Calculated properties

Compound & Case & Functional & μ [D] \\
\hline
gaseous Rh(acac)(NH2)2(CO) & acac: acetylacetonate & ωB97X-D3(BJ) & 2.84 \\